Calculated properties

r2SCAN+rVV10 run on SiO2 (amorphous, surface OH: 4.1 nm⁻²), band of the C-C stretch of CH3 bonded to C (mixed with the N-C stretch of CH3 bonded to N; the higher in wavenumber of 2 such; 2 modes per cell) at the reacting site before the step O-H* + (O)2Hf(NEtMe)2* → (O)3Hf(NEtMe)* + HNEtMe (earlier: Hf(NEtMe)4 binds at O-H and loses NEtMe as HNEtMe, then the grafted group loses NEtMe as HNEtMe to another O-H), lateral cell size 1.5 nm² (remark: such values missed their lab check in r2SCAN+rVV10; one small patch, and a learned potential made the glass) finished: harmonic wave number of the lowest-energy mode in the band = 1055 cm^-1, harmonic frequency ω of the band's highest-frequency mode = 1072 cm^-1